First-principles data

When LaSH in P4/nmm is calculated with DFT (PBE) (remark: doubtful: the gap is so narrow that the bands may be crossed or inverted), the calculated energy band gap is 0.1 eV.

When PtBiSb in R3 (-1.5% biaxial strain in the (0001) plane, other dimensions held) is calculated with DFT (r2SCAN), the calculated energy band gap is 0.0 eV.

In the lab, unstrained NaF (Fm-3m) shows a band gap of 11.0 eV. When rock-salt sodium fluoride (+1.5% biaxial strain in the (111) plane) is calculated with HSEsol, the calculated energy band gap is 8.2 eV.

We ran hybrid DFT (HSE06) on SrBiO2I in Cmcm and found that its calculated energy band gap is 3.8 eV.